Computed values

triclinic Li₂CuW₂O₈ (P1̄, #2); r2SCAN+U; E_f(V_O) at the surface 3.58 eV
monoclinic RuRh₁₆Pt₇ (Cm, #8), (201) facet; DFT (r2SCAN); surface formation energy 2.51 J/m^2
triclinic CaMg₇Cd₈Te₄Se₁₂ (P1, #1), (121̄) facet; DFT (r2SCAN); surface formation energy 0.40 J/m^2
triclinic Na₂Mg(SO₃)₂·2H₂O (P1̄, #2); r2SCAN+rVV10; average volume per atom 11.1 A^3/atom
Mg2Al2Se4S (P3m1); r2SCAN+rVV10; shear elastic modulus 23 GPa; Young's modulus 58 GPa
monoclinic mercurous perrhenate (HgReO₄) (P2₁/c, #14); r2SCAN+rVV10; shear elastic modulus 12 GPa; Young's modulus 31 GPa
tetragonal Co₈Ga (I4/mmm, #139), j: 1.1, double counting: fixed, kelvin: 600; r2SCAN+DMFT at 600 K with J = 1.1 eV and a fixed double counting, paramagnetic; energy gap from paramagnetic DMFT 0.0 eV
B3 magnesium telluride, indium-on-magnesium substitution; r2SCAN+rVV10, against HSE06's band edges; donor ionization energy ΔED from the conduction band edge 1.01 eV; acceptor CTL w.r.t. VBM 2.41 eV; deepest defect level measured from the nearest band edge 1.01 eV